{"formula": "Ta2AuAl", "sg": "I4/mmm", "case": "(100) surface, 3.9 Å film", "xc": "HSE", "remark": "doubtful: it includes the strain energy of another functional's geometry", "E_surf [J/m^2]": 2.2}
{"formula": "VW2Si6", "sg": "I4/mmm", "case": "(110) surface, 9.0 Å film", "xc": "HSE", "remark": "doubtful: it includes the strain energy of another functional's geometry", "E_surf [J/m^2]": 2.5}
{"formula": "ZnTe", "sg": "F-43m", "case": "(110) surface, 12.8 Å film", "xc": "LAK", "remark": "doubtful: it includes the strain energy of another functional's geometry", "E_surf [J/m^2]": 0.3, "measured": "surface energy 0.56 J/m² ((110) face, fracture energy, fracture experiments)"}
{"formula": "(110) ordered Hf₀.₅Ti₀.₅Ag surface", "sg": "P4mm, tetragonal", "case": "4.7 Å film", "xc": "GGA-PBEsol", "E_surf [J/m^2]": 1.7}
{"formula": "(010) Na₆MgSn₂ surface", "sg": "C2/m, monoclinic", "case": "10.9 Å film", "xc": "GGA-PBEsol", "E_surf [J/m^2]": 0.4}
{"formula": "CsZnInP2", "sg": "C2/m", "case": "(110) surface, 11.9 Å film", "xc": "DFT-LDA", "remark": "doubtful: it includes the strain energy of another functional's geometry", "E_surf [J/m^2]": 0.6}
{"formula": "Ba2CaAg2S4", "sg": "C2/m", "case": "(010) surface, 6.1 Å film", "xc": "SOGGA", "remark": "doubtful: it includes the strain energy of another functional's geometry", "E_surf [J/m^2]": 1.0}
{"formula": "LiRhSe2", "sg": "P-3m1", "case": "(10-10) surface, 9.8 Å film", "xc": "PET-MAD-S 1.6 (machine-learned potential)", "E_surf [J/m^2]": 0.8}
{"formula": "Pd7In", "sg": "I4/mmm", "case": "(100) surface, 3.9 Å film", "xc": "r²SCAN", "E_surf [J/m^2]": 1.6}
{"formula": "BaCu2S2", "sg": "Pnma", "case": "(001) surface, 10.2 Å film", "xc": "HSE", "E_surf [J/m^2]": 0.6}
{"formula": "(10-10) Hf₂AlB₆ surface", "sg": "P6/mmm, hexagonal", "case": "9.2 Å film", "xc": "PET-OMat-S (machine-learned potential)", "E_surf [J/m^2]": 3.0}
{"formula": "(010) ordered Ga₀.₅Al₀.₅As₀.₅Sb₀.₅ surface", "sg": "Cm, monoclinic", "case": "10.6 Å film", "xc": "MS1", "remark": "doubtful: it includes the strain energy of another functional's geometry", "E_surf [J/m^2]": 0.4}
{"formula": "(11-20) RuIrPd surface", "sg": "P3m1, trigonal", "case": "4.1 Å film", "xc": "r²SCAN", "E_surf [J/m^2]": 2.7}
{"formula": "(11-20) ZrCuSn surface", "sg": "P-6m2, hexagonal", "case": "6.6 Å film", "xc": "GGA-PBEsol", "E_surf [J/m^2]": 1.6}
{"formula": "(100) Zr₂PtSi₂Ge surface", "sg": "Pmn2₁, orthorhombic", "case": "4.0 Å film", "xc": "HSE", "remark": "doubtful: it includes the strain energy of another functional's geometry", "E_surf [J/m^2]": 1.6}
{"formula": "(101) Ta₄MnSi surface", "sg": "P4/mcc, tetragonal", "case": "3.9 Å film", "xc": "DFT-LDA", "remark": "doubtful: it includes the strain energy of another functional's geometry", "E_surf [J/m^2]": 3.0}